When ZnTe containing 10^19.86 P atoms/cm³, grown at 1000 °C and anion richness 0.5 (0 = anion-poor, 1 = anion-rich) is calculated with our DFT code (r²SCAN), the log10 of the p-type carrier density in 1/cm³ is 19.86, the log10(compensating charge concentration [cm^-3]) is 14.05, the log10 of the solid solubility limit in atoms/cm³ is 20.16 and the supersaturation (μ − μ_sat) is -0.171 eV.
We ran our DFT code (r²SCAN) on SnS, doped with 10^19.85 cm⁻³ Na, grown at 450 °C with anion share 0.5 and found that its log10 of the p-type carrier density in 1/cm³ is 19.88, its log10(compensating charge concentration [cm^-3]) is 14.26, its log10 of the solid solubility limit in atoms/cm³ is 20.37 and its supersaturation (μ − μ_sat) is -0.199 eV.
We ran VASP (PBEsol with hybrid band edges) on gallium-doped silicon grown at 1200 °C with a dopant concentration of 10^20.12 cm⁻³ and found that its log10 of the p-type carrier density in 1/cm³ is 20.12, its acceptor energy level is 0.0431 eV, its log10 of the solid solubility limit in atoms/cm³ is 20.04 and its supersaturation (μ − μ_sat) is 0.0456 eV.
When 10^18.9 cm⁻³ Al-doped 4H-SiC from growth at 1800 °C and anion share 0.8 is calculated with our DFT code (r²SCAN), the log10 of the p-type carrier density in 1/cm³ is 18.16, the log10(compensating charge concentration [cm^-3]) is 12.75 and the supersaturation (μ − μ_sat) is -1.07 eV.
When CdTe, doped with 10^20.7 cm⁻³ Ag, grown at 300 °C with anion share 0 is calculated with our DFT code (r²SCAN), the log10 of the p-type carrier density in 1/cm³ is 15.43, the log10 of the solid solubility limit in atoms/cm³ is 12.73 and the supersaturation (μ − μ_sat) is 0.802 eV.
We ran our DFT code (r²SCAN) on Si, doped with 10^20.41 cm⁻³ B, grown at 1200 °C and found that its log10 of the p-type carrier density in 1/cm³ is 20.41, its acceptor energy level is 0.0274 eV and its supersaturation (μ − μ_sat) is 0.141 eV.
We ran VASP (PBEsol with hybrid band edges) on boron-doped silicon grown at 900 °C with a dopant concentration of 10^19.23 cm⁻³ and found that its log10 of the p-type carrier density in 1/cm³ is 19.23 and its supersaturation (μ − μ_sat) is -0.0562 eV.
We ran VASP (PBEsol with hybrid band edges) on 4H-SiC, doped with 10^17.2 cm⁻³ Al, grown at 1300 °C with anion share 1 and 10^−1 bar of hydrogen, annealed at 1200 °C (remark: hydrogen from H2 or its compound with the anion, whichever gives it the lower chemical potential) and found that its log10 of the p-type carrier density in 1/cm³ is 15.38, its log10 of the solid solubility limit in atoms/cm³ is 18.77 and its supersaturation (μ − μ_sat) is -0.934 eV.
When WS₂ containing 10^20.7 Nb atoms/cm³, grown at 800 °C and anion richness 0.7 (0 = anion-poor, 1 = anion-rich) is calculated with our DFT code (r²SCAN), the log10 of the p-type carrier density in 1/cm³ is 20.70 and the supersaturation (μ − μ_sat) is 0.0628 eV.
We ran VASP (PBEsol with hybrid band edges) on SnO, doped with 10^15.8 cm⁻³ Tl, grown at 400 °C with anion share 1 and 10^−2.5 bar of hydrogen, annealed at 275 °C (remark: hydrogen from H2 or its compound with the anion, whichever gives it the lower chemical potential) and found that its log10 of the p-type carrier density in 1/cm³ is 16.28, its log10 of the solid solubility limit in atoms/cm³ is 18.85 and its supersaturation (μ − μ_sat) is -0.460 eV.
When GaSe, doped with 10^16.6 cm⁻³ Be and 10^16 cm⁻³ O, grown at 900 °C with anion share 1 is calculated with our DFT code (r²SCAN), the log10 of the p-type carrier density in 1/cm³ is 16.15, the log10(compensating charge concentration [cm^-3]) is 14 and the supersaturation (μ − μ_sat) is 0.256 eV.
When GaAs containing 10^19.3 Zn atoms/cm³, grown at 875 °C and anion richness 0.5 (0 = anion-poor, 1 = anion-rich) is calculated with our DFT code (r²SCAN), the log10 of the p-type carrier density in 1/cm³ is 19.30, the acceptor energy level is 0.0222 eV, the log10(compensating charge concentration [cm^-3]) is 13.22 and the supersaturation (μ − μ_sat) is -0.718 eV.
We ran HSE (33% exact exchange) defect energies with mass action on a crystal of CuGaSe₂ with lithium doping of 10^18.5 per cm³, thermally annealed at 350 °C following 370 °C growth at anion share 1 and copper share 0.76 under hydrogen at 10^−2 bar and found that its log10 of the p-type carrier density in 1/cm³ is 17.80, its log10(compensating charge concentration [cm^-3]) is 12.78 and its supersaturation (μ − μ_sat) is -0.404 eV.
When BAs doped to 10^18.75 cm⁻³ with beryllium and grown at 900 °C in 10^0 bar of hydrogen with the anion chemical potential a fraction 1 of the way from the anion-poor to the anion-rich limit is calculated with our DFT code (r²SCAN), the log10 of the p-type carrier density in 1/cm³ is 18.75 and the supersaturation (μ − μ_sat) is -0.358 eV.
When InSe containing 10^18 Cd atoms/cm³, grown at 650 °C and anion richness 1 (0 = anion-poor, 1 = anion-rich) is calculated with our DFT code (r²SCAN), the log10 of the p-type carrier density in 1/cm³ is 17.78, the acceptor energy level is 0.0587 eV, the log10(compensating charge concentration [cm^-3]) is 15.06 and the supersaturation (μ − μ_sat) is 0.0972 eV.
We ran our DFT code (r²SCAN) on a ZnTe-based mixed crystal with 45% CdTe and dopant densities of 10^20.7 lithium and 10^20.3 sulfur atoms per cm³, grown with anion share 1 at 1000 °C and found that its log10 of the p-type carrier density in 1/cm³ is 20.44, its log10(compensating charge concentration [cm^-3]) is 19.49, its log10 of the solid solubility limit in atoms/cm³ is 20.90 and its supersaturation (μ − μ_sat) is -0.0359 eV.
When 500 °C-annealed WS₂ with a MoS₂ content of 10% and niobium doping of 10^20.5 cm⁻³ (growth conditions: 800 °C, anion share 0.85, 10^−2 bar hydrogen) is calculated with our DFT code (r²SCAN) (remark: hydrogen from H2 or its compound with the anion, whichever gives it the lower chemical potential), the log10 of the p-type carrier density in 1/cm³ is 20.50, the acceptor energy level is 0.109 eV and the supersaturation (μ − μ_sat) is -0.117 eV.
When ZnTe, doped with 10^20.2 cm⁻³ As, grown at 900 °C with anion share 0.23 and 10^−1 bar of hydrogen, annealed at 500 °C is calculated with VASP (PBEsol with hybrid band edges), the log10 of the p-type carrier density in 1/cm³ is 20.00, the log10(compensating charge concentration [cm^-3]) is 19.68 and the supersaturation (μ − μ_sat) is 0.363 eV.
We ran VASP (PBEsol with hybrid band edges) on SnS containing 10^17 Ag atoms/cm³, grown at 300 °C and anion richness 1 (0 = anion-poor, 1 = anion-rich) and found that its log10 of the p-type carrier density in 1/cm³ is 18.30, its acceptor energy level is 0.00140 eV and its supersaturation (μ − μ_sat) is -0.167 eV.
We ran our DFT code (r²SCAN) on GaSb, doped with 10^19.3 cm⁻³ Zn, grown at 500 °C with anion share 0.55 and found that its log10 of the p-type carrier density in 1/cm³ is 19.30 and its supersaturation (μ − μ_sat) is -0.643 eV.
When GaAs, doped with 10^15.4 cm⁻³ Mg, grown at 600 °C with anion share 0.5 and 10^−1 bar of hydrogen, annealed at 450 °C is calculated with VASP (PBEsol), the log10 of the p-type carrier density in 1/cm³ is 16.42, the acceptor energy level is 0.0202 eV and the supersaturation (μ − μ_sat) is -0.742 eV.
We ran VASP (PBEsol) on Si_(1−x)Ge_x (x = 10%) doped with 10^19.55 cm⁻³ Be and grown at 850 °C and found that its log10 of the p-type carrier density in 1/cm³ is 18.45, its log10(compensating charge concentration [cm^-3]) is 15.65 and its supersaturation (μ − μ_sat) is 0.481 eV.
We ran our DFT code (r²SCAN) on cubic BN, doped with 10^19.78 cm⁻³ Be, grown at 1700 °C with anion share 1 and 10^−1 bar of hydrogen, annealed at 700 °C (remark: hydrogen from H2 or its compound with the anion, whichever gives it the lower chemical potential) and found that its log10 of the p-type carrier density in 1/cm³ is 19.54, its acceptor energy level is 0.174 eV, its log10 of the solid solubility limit in atoms/cm³ is 19.79 and its supersaturation (μ − μ_sat) is -0.00684 eV.
When BP containing 10^19.6 Be atoms/cm³, grown at 1100 °C and anion richness 0.5 (0 = anion-poor, 1 = anion-rich) is calculated with our DFT code (r²SCAN), the log10 of the p-type carrier density in 1/cm³ is 19.60, the acceptor energy level is 0.0727 eV, the log10 of the solid solubility limit in atoms/cm³ is 19.13 and the supersaturation (μ − μ_sat) is 0.247 eV.